Simulation summary

Crystal; Space group; Functional; Volume [Å³/atom]
Ga2Al2N3P; Cmm2, no. 35; hybrid DFT (HSE06); 12.9